Relaxed structures from a DFT study of these cases:
- tricarbonyl(trimethylenemethane)ruthenium adsorbed on a full inhibitor layer of butanal (bound by butanal → C4H7O* + ½ H2; 5.4 per nm²) on bare Pt(111)
- the reaction Ru(tmm)(CO)3 → C7H5O3Ru* + H* (by C-H scission; Ru(tmm)(CO)3 = tricarbonyl(trimethylenemethane)ruthenium) at a full inhibitor layer of butanal (bound by butanal → C4H7O* + ½ H2; 5.4 per nm²) on bare Pt(111)
- the reaction [C4H7O]* + Ru(tmm)(CO)3 → [C4H7O]Ru(tmm)(CO)2* + CO (Ru(tmm)(CO)3 = tricarbonyl(trimethylenemethane)ruthenium) at a full inhibitor layer of butanal (bound by butanal → C4H7O* + ½ H2; 5.4 per nm²) on bare Pt(111)
- tricarbonyl(trimethylenemethane)ruthenium adsorbed on a full inhibitor layer of butanal (bound by butanal → C4H7O* + ½ H2; 5.4 per nm²), less one molecule per cell, on bare Pt(111)
- the reaction Ru(tmm)(CO)3 → C7H5O3Ru* + H* (by C-H scission; Ru(tmm)(CO)3 = tricarbonyl(trimethylenemethane)ruthenium) at a full inhibitor layer of butanal (bound by butanal → C4H7O* + ½ H2; 5.4 per nm²), less one molecule per cell, on bare Pt(111)
- the reaction Ru(tmm)(CO)3 → Ru(tmm)(CO)2* + CO* (Ru(tmm)(CO)3 = tricarbonyl(trimethylenemethane)ruthenium) at a full inhibitor layer of butanal (bound by butanal → C4H7O* + ½ H2; 5.4 per nm²), less one molecule per cell, on bare Pt(111)
- the reaction [C4H7O]* + Ru(tmm)(CO)3 → [C4H7O]Ru(tmm)(CO)2* + CO (Ru(tmm)(CO)3 = tricarbonyl(trimethylenemethane)ruthenium) at a full inhibitor layer of butanal (bound by butanal → C4H7O* + ½ H2; 5.4 per nm²), less one molecule per cell, on bare Pt(111)

They can include metastable forms and reference structures, such as a clean host or a free molecule. Learned potentials proposed many of the starting structures, and made any amorphous part.

A slab (C39H62O11Pt100Ru), relaxed in r2SCAN+rVV10 with the first 50 atoms held:
213
Lattice="13.878 0 0 -6.939 12.0187 0 0 0 30" pbc="T T F"
Pt 0 1.602 6
Pt 2.776 1.602 6
Pt 5.551 1.602 6
Pt 8.327 1.602 6
Pt 11.102 1.602 6
Pt -1.388 4.006 6
Pt 1.388 4.006 6
Pt 4.163 4.006 6
Pt 6.939 4.006 6
Pt 9.715 4.006 6
Pt -2.776 6.41 6
Pt 0 6.41 6
Pt 2.776 6.41 6
Pt 5.551 6.41 6
Pt 8.327 6.41 6
Pt -4.163 8.814 6
Pt -1.388 8.814 6
Pt 1.388 8.814 6
Pt 4.163 8.814 6
Pt 6.939 8.814 6
Pt -5.551 11.217 6
Pt -2.776 11.217 6
Pt 0 11.217 6
Pt 2.776 11.217 6
Pt 5.551 11.217 6
Pt 1.388 0.801 8.266
Pt 4.163 0.801 8.266
Pt 6.939 0.801 8.266
Pt 9.715 0.801 8.266
Pt 12.49 0.801 8.266
Pt 0 3.205 8.266
Pt 2.776 3.205 8.266
Pt 5.551 3.205 8.266
Pt 8.327 3.205 8.266
Pt 11.102 3.205 8.266
Pt -1.388 5.609 8.266
Pt 1.388 5.609 8.266
Pt 4.163 5.609 8.266
Pt 6.939 5.609 8.266
Pt 9.715 5.609 8.266
Pt -2.776 8.012 8.266
Pt 0 8.012 8.266
Pt 2.776 8.012 8.266
Pt 5.551 8.012 8.266
Pt 8.327 8.012 8.266
Pt -4.163 10.416 8.266
Pt -1.388 10.416 8.266
Pt 1.388 10.416 8.266
Pt 4.163 10.416 8.266
Pt 6.939 10.416 8.266
Pt 5.583 0.016 10.5
Pt 8.376 0.017 10.495
Pt 1.435 2.422 10.513
Pt 4.24 2.398 10.536
Pt 6.98 2.416 10.522
Pt 12.5 2.366 10.505
Pt 0.053 4.793 10.505
Pt 2.805 4.797 10.532
Pt 5.596 4.847 10.528
Pt 8.378 4.799 10.523
Pt 11.12 4.767 10.484
Pt -4.147 7.221 10.528
Pt -1.368 7.192 10.507
Pt 1.448 7.223 10.514
Pt -2.764 9.609 10.5
Pt 0.025 9.578 10.537
Pt 2.794 9.603 10.525
Pt 5.582 9.621 10.509
Pt -4.163 12.015 10.518
Pt 11.162 0.004 10.569
Pt 9.742 2.386 10.645
Pt 4.224 7.194 10.567
Pt 6.943 7.233 10.552
Pt -5.515 9.625 10.6
Pt -6.893 11.993 10.562
Pt 0.088 1.627 12.742
Pt -1.274 3.983 12.718
Pt -2.627 6.358 12.747
Pt 0.097 6.407 12.747
Pt 8.31 6.44 12.749
Pt -2.68 11.244 12.726
Pt 0.077 11.206 12.716
Pt 2.875 1.651 12.771
Pt 4.233 4.022 12.769
Pt 6.978 4.059 12.77
Pt 2.837 6.42 12.808
Pt -1.312 8.842 12.801
Pt 4.178 8.802 12.78
Pt 2.828 11.227 12.767
Pt 5.636 1.623 12.945
Pt 8.461 1.671 12.864
Pt -4.096 8.795 12.905
Pt 6.99 8.81 12.889
Pt 5.595 11.216 12.909
Pt 1.474 4.026 12.993
Pt 9.768 4.08 12.968
Pt 1.452 8.812 12.994
Pt 11.211 1.608 13.052
Pt -5.402 11.322 13.059
Pt 5.574 6.419 13.203
C 6.313 10.007 14.311
C 6.386 1.339 14.722
C -3.43 8.585 14.729
C 10.026 4.802 14.761
O 7.617 1.456 14.869
O -3.017 5.699 14.921
O -2.219 8.694 14.925
C 11.465 1.719 15.012
C 1.538 3.998 14.981
C 1.404 8.603 14.969
C -4.93 11.684 14.97
H 4.421 4.46 15.063
H -0.11 10.093 15.097
H 0.326 5.755 15.193
C 5.483 6.346 15.176
H 0.825 1.387 15.317
H 8.907 7.377 15.448
O -3.887 11.246 15.393
H 3.334 12.005 15.409
O 12.305 2.456 15.468
O 2.342 3.29 15.528
O 1.929 7.652 15.482
O 6.326 10.009 15.487
H -1.808 11.977 15.639
H 8.659 3.432 15.672
H -0.397 4.243 15.686
C 0.528 4.827 15.742
C 0.664 9.675 15.747
C 4.745 5.191 15.811
C -4.389 8.223 15.83
C 1.079 0.467 15.853
C 5.554 0.937 15.899
C 10.549 0.918 15.909
H 4.681 1.597 15.938
C 9.18 4.357 15.923
O 5.966 7.211 15.889
H -5.118 9.036 15.894
H 1.395 10.476 15.905
H -6.798 11.934 15.939
H 9.622 1.502 15.962
H 8.401 5.133 15.989
H 3.838 5.644 16.236
H 6.315 3.865 16.421
O 3.582 9.871 16.388
H -0.582 8.319 16.824
C 5.579 4.519 16.903
H -2.851 7.277 16.962
C 4.19 9.125 17.018
H 7.179 0.202 17.087
H 2.586 1.36 17.078
C 0.048 9.181 17.054
C 1.688 0.756 17.22
C 6.327 0.875 17.213
H 10.672 3.452 17.175
C 9.937 4.257 17.246
C 0.935 5.098 17.188
H 1.661 5.911 17.199
C -3.712 7.917 17.163
H -2.75 9.837 17.246
H 4.938 11.915 17.246
C 11.124 0.687 17.304
H 6.753 1.859 17.426
H 4.149 2.957 17.376
H 10.505 5.174 17.406
H 6.138 5.284 17.449
H -0.633 9.966 17.383
H 11.646 1.588 17.631
H 0.252 2.332 17.621
H 1.439 4.22 17.596
H -0.823 6.296 17.628
H 7.842 9.091 17.708
H -4.927 11.837 17.679
H 9.475 7.327 17.772
C 4.721 3.734 17.881
H 1.704 8.063 17.89
C -3.274 9.162 17.919
C -0.266 5.455 18.05
Ru 5.276 7.985 18.03
H 2.54 11.467 17.983
C 0.708 1.481 18.131
H -0.955 4.609 18.124
H 8.375 3.125 18.245
C 1.008 8.845 18.181
H 6.706 10.453 18.192
H -1.88 11.437 18.207
C 10.044 0.321 18.31
C 6.988 9.412 18.284
H -4.126 9.703 18.332
C 5.469 0.412 18.383
H -0.1 0.818 18.447
H 9.339 1.144 18.441
C 8.987 4.015 18.41
H 4.003 4.383 18.377
H 8.303 4.855 18.542
H 1.591 9.715 18.491
H 4.626 1.08 18.555
H 5.338 3.269 18.651
C 3.921 6.869 18.68
H -2.604 8.909 18.743
H 1.207 1.85 19.029
H 7.786 6.936 18.956
H 0.048 5.732 19.058
H 0.456 8.49 19.054
H 10.474 0.092 19.288
H 6.06 0.372 19.3
H 9.535 3.875 19.343
O 3.102 6.369 19.326
C 6.885 7.284 19.447
C 6.611 8.683 19.443
H 4.971 10.057 19.844
C 5.288 9.022 19.911
H 6.531 6.681 20.275
H 4.867 8.461 20.737

A slab (C38H62O10Pt100Ru), relaxed in r2SCAN+rVV10 with the first 50 atoms held:
211
Lattice="13.878 0 0 -6.939 12.0187 0 0 0 30" pbc="T T F"
Pt 0 1.602 6
Pt 2.776 1.602 6
Pt 5.551 1.602 6
Pt 8.327 1.602 6
Pt 11.102 1.602 6
Pt -1.388 4.006 6
Pt 1.388 4.006 6
Pt 4.163 4.006 6
Pt 6.939 4.006 6
Pt 9.715 4.006 6
Pt -2.776 6.41 6
Pt 0 6.41 6
Pt 2.776 6.41 6
Pt 5.551 6.41 6
Pt 8.327 6.41 6
Pt -4.163 8.814 6
Pt -1.388 8.814 6
Pt 1.388 8.814 6
Pt 4.163 8.814 6
Pt 6.939 8.814 6
Pt -5.551 11.217 6
Pt -2.776 11.217 6
Pt 0 11.217 6
Pt 2.776 11.217 6
Pt 5.551 11.217 6
Pt 1.388 0.801 8.266
Pt 4.163 0.801 8.266
Pt 6.939 0.801 8.266
Pt 9.715 0.801 8.266
Pt 12.49 0.801 8.266
Pt 0 3.205 8.266
Pt 2.776 3.205 8.266
Pt 5.551 3.205 8.266
Pt 8.327 3.205 8.266
Pt 11.102 3.205 8.266
Pt -1.388 5.609 8.266
Pt 1.388 5.609 8.266
Pt 4.163 5.609 8.266
Pt 6.939 5.609 8.266
Pt 9.715 5.609 8.266
Pt -2.776 8.012 8.266
Pt 0 8.012 8.266
Pt 2.776 8.012 8.266
Pt 5.551 8.012 8.266
Pt 8.327 8.012 8.266
Pt -4.163 10.416 8.266
Pt -1.388 10.416 8.266
Pt 1.388 10.416 8.266
Pt 4.163 10.416 8.266
Pt 6.939 10.416 8.266
Pt 5.584 0.011 10.506
Pt 8.37 0.022 10.499
Pt 11.139 0.019 10.539
Pt 1.432 2.422 10.513
Pt 4.232 2.396 10.537
Pt 6.976 2.415 10.519
Pt 12.499 2.367 10.505
Pt -2.754 4.77 10.486
Pt 0.051 4.795 10.505
Pt 2.801 4.8 10.53
Pt 5.59 4.838 10.525
Pt 8.381 4.795 10.523
Pt -4.145 7.219 10.526
Pt -1.365 7.192 10.511
Pt 1.452 7.227 10.515
Pt 6.943 7.213 10.534
Pt -2.753 9.607 10.501
Pt 0.029 9.576 10.544
Pt 2.795 9.607 10.53
Pt 5.583 9.62 10.497
Pt -6.886 11.995 10.536
Pt -4.155 12.015 10.518
Pt 4.224 7.2 10.567
Pt -5.504 9.623 10.588
Pt 9.738 2.396 10.651
Pt 0.076 1.6 12.746
Pt -1.269 3.975 12.72
Pt -2.613 6.355 12.749
Pt 0.115 6.406 12.747
Pt 8.326 6.45 12.748
Pt -2.694 11.239 12.729
Pt 0.095 11.207 12.72
Pt 2.854 1.626 12.77
Pt 4.231 4.024 12.766
Pt 6.979 4.062 12.763
Pt 2.855 6.432 12.799
Pt -1.289 8.847 12.804
Pt 4.247 8.851 12.798
Pt 7.003 8.85 12.81
Pt 2.857 11.227 12.771
Pt 5.621 11.212 12.807
Pt 5.623 1.622 12.924
Pt 8.452 1.668 12.867
Pt -4.092 8.797 12.899
Pt 1.476 4.01 12.976
Pt 9.767 4.077 12.972
Pt 1.487 8.814 13.005
Pt -5.475 11.26 13.028
Pt 11.209 1.606 13.058
Pt 5.597 6.452 13.134
C 6.343 1.367 14.713
C -3.389 8.587 14.706
C 10.013 4.817 14.756
O 7.573 1.471 14.876
O -3.013 5.698 14.92
O -2.174 8.699 14.89
C -5.035 11.569 14.938
C 11.427 1.74 15.016
C 1.529 3.915 14.959
H 4.384 4.59 15.041
C 1.455 8.617 14.979
C 5.543 6.418 15.099
H 0.012 10.182 15.116
H 0.439 5.74 15.207
H 0.461 1.06 15.315
H 10.109 0.097 15.392
O -3.944 11.249 15.353
O 12.289 2.442 15.489
O 2.296 3.156 15.493
H 8.982 7.362 15.464
O 1.962 7.658 15.499
H 5.066 0.011 15.635
H -0.405 4.268 15.628
H 8.6 3.493 15.669
C 0.558 4.782 15.726
C 0.887 0.201 15.848
C 4.745 5.323 15.772
O 6.096 7.272 15.782
C -4.325 8.225 15.823
C 0.771 9.726 15.76
C 5.482 0.998 15.88
C 10.447 1.002 15.899
H 4.606 1.656 15.88
C 9.143 4.407 15.915
H -5.068 9.025 15.876
O 3.871 9.984 15.935
H 1.545 10.489 15.901
H 9.565 1.649 15.951
H 8.381 5.202 15.968
H 6.994 11.509 15.956
H 3.86 5.833 16.177
H 6.277 3.97 16.41
C 4.407 9.282 16.674
C 5.54 4.632 16.88
H -0.613 8.536 16.866
H 2.351 1.278 16.955
H -2.786 7.286 16.956
H 7.089 0.311 17.116
C 0.149 9.288 17.084
C 1.507 0.623 17.178
C 6.223 0.972 17.211
H 10.636 3.509 17.167
C 9.891 4.304 17.242
C 0.942 4.977 17.188
H 1.772 5.683 17.244
C -3.629 7.952 17.153
H -2.604 9.843 17.167
H 4.839 11.991 17.231
C 10.986 0.723 17.298
H 4.08 3.083 17.3
H 6.628 1.966 17.416
H 10.447 5.226 17.412
H 6.1 5.384 17.443
H 0.023 2.159 17.55
H -0.391 10.158 17.467
H 1.306 4.034 17.599
H -0.653 6.398 17.568
H 8.03 9.234 17.635
H 11.455 1.625 17.694
H -5.017 11.767 17.684
C 4.645 3.85 17.828
H 9.559 7.396 17.795
H 1.549 7.832 17.843
Ru 5.4 8.182 17.82
H 2.446 11.383 17.839
C -3.147 9.207 17.863
H -1.037 4.739 18.028
C -0.238 5.485 18.002
H 6.881 10.617 18.008
C 0.527 1.351 18.085
C 1.097 8.769 18.149
C 7.126 9.57 18.116
C 9.885 0.25 18.234
H 8.345 3.138 18.224
H -1.967 11.522 18.205
H 3.92 4.503 18.309
H -3.976 9.79 18.265
C 5.341 0.516 18.365
H 9.128 1.025 18.367
C 8.939 4.038 18.398
H 1.906 9.471 18.364
H -0.247 0.684 18.469
H 4.47 1.161 18.484
H 8.239 4.866 18.532
C 4.033 7.09 18.486
H 5.235 3.372 18.612
H -2.48 8.959 18.692
H 1.045 1.781 18.945
H 7.819 7.096 18.91
H 0.059 5.707 19.029
H 0.558 8.589 19.083
O 3.237 6.587 19.157
H 3.34 12.015 19.22
H 5.898 0.525 19.304
H 9.485 3.902 19.334
C 6.907 7.487 19.346
C 6.669 8.89 19.281
H 5.061 10.328 19.546
C 5.337 9.287 19.665
H 6.492 6.92 20.17
H 4.85 8.769 20.483
